band alignment (HSE06, as a correction to r2SCAN+rVV10) predicts that Ho<sub>3</sub>CrO<sub>6</sub> (21-34) (No. 148) (remark: 4f levels left out) has a minimum band offset relative to silicon (HSE06) of -0.06 eV, a HSE06 hole barrier Φ<sub>h</sub> from Si at the lowest-energy surface of -0.06 eV and a HSE06 conduction-band discontinuity ΔE<sub>C</sub> at the lowest-energy face with respect to silicon of 3.79 eV.

band alignment (HSE06, as a correction to r2SCAN+rVV10) predicts that HoVO<sub>3</sub> (121) (No. 62) (remark: 4f levels left out) has a minimum band offset relative to silicon (HSE06) of -0.24 eV, a HSE06 hole barrier Φ<sub>h</sub> from Si at the lowest-energy surface of -0.24 eV and a HSE06 conduction-band discontinuity ΔE<sub>C</sub> at the lowest-energy face with respect to silicon of 1.47 eV.